the reaction Mo(CO)2(NO)* → Mo(CO)2* + NO* on Mo(321) was studied in harmonic transition-state theory on rev-vdW-DF2 (remark: this method missed its lab check on barriers; the saddle has no imaginary mode on a rigid slab), where its log₁₀ of the forward rate constant k$_{f}$ (s⁻¹) at 200 °C equals 5.1, its log₁₀ of the forward rate constant k$_{f}$ (s⁻¹) at 300 °C equals 6.5, its log₁₀ of the forward rate constant k$_{f}$ (s⁻¹) at 400 °C equals 7.4 and its log10 of the backward rate constant in site⁻¹ s⁻¹ at 300 °C and unit coverages equals 6.8. Within harmonic transition-state theory on optB88-vdW//rev-vdW-DF2, the reaction Ru(cymene)(tmm)* + O* → Ru(tmm)* + cyclo[C(CH(CH3)2)CH(O)CHC(CH3)CHCH]* on Ru(0001) (cymene: p-cymene, tmm: trimethylenemethane) (remark: the same calculation in rev-vdW-DF2 missed its lab check on barriers; the path may rise further; only an estimate, as no saddle converged) is found to have a log₁₀(k$_{1}$/s⁻¹), forward step, per site with θ = 1 for each adsorbed reactant, T = 200 °C of -8.9, a log₁₀(k$_{1}$/s⁻¹), forward step, per site with θ = 1 for each adsorbed reactant, T = 300 °C of -4.9, a log₁₀(k$_{1}$/s⁻¹), forward step, per site with θ = 1 for each adsorbed reactant, T = 400 °C of -2.0 and a log10 of the backward rate constant in site⁻¹ s⁻¹ at 300 °C and unit coverages of -15.7.